DFT results

According to r²SCAN+rVV10, C13H15Cl2NO2 [P-1] has a C 2p PDOS per atom integrated over occupied states of 2.8, an occupied C 2p band centre relative to the VBM of -5.09 eV, a H 1s PDOS per atom integrated over occupied states of 0.6, an occupied H 1s band centre relative to the VBM of -6.36 eV, an O 2p PDOS per atom integrated over occupied states of 5.0 and an occupied O 2p band centre relative to the VBM of -3.95 eV.